DFT results

a free-standing (100) film of 7 cation layers cut from antipolar orthorhombic (Pbca) ZrO2, indexed on a 10.1 × 5.3 × 5.1 Å cell, bare
functional: r2SCAN+rVV10
remark: not checked against measurements
interlayer separation Δz between cation planes 1 and 2 (plane 1 on the higher-vacuum-level side): 2.621 Å
interlayer separation Δz between cation planes 2 and 3 (plane 1 on the higher-vacuum-level side): 2.553 Å
interlayer separation Δz between cation planes 3 and 4 (plane 1 on the higher-vacuum-level side): 2.700 Å
interlayer separation Δz between cation planes 4 and 5 (plane 1 on the higher-vacuum-level side): 2.329 Å
interlayer separation Δz between cation planes 5 and 6 (plane 1 on the higher-vacuum-level side): 2.714 Å
interlayer separation Δz between cation planes 6 and 7 (plane 1 on the higher-vacuum-level side): 2.274 Å

freestanding (100)-oriented monoclinic HfO2 (P21/c) thin film with a thickness of 5 cation layers, pristine surface
functional: r2SCAN+rVV10
remark: not checked against measurements
interlayer separation Δz between cation planes 1 and 2 (plane 1 on the higher-vacuum-level side): 2.187 Å
interlayer separation Δz between cation planes 2 and 3 (plane 1 on the higher-vacuum-level side): 2.785 Å
interlayer separation Δz between cation planes 3 and 4 (plane 1 on the higher-vacuum-level side): 2.203 Å
interlayer separation Δz between cation planes 4 and 5 (plane 1 on the higher-vacuum-level side): 2.734 Å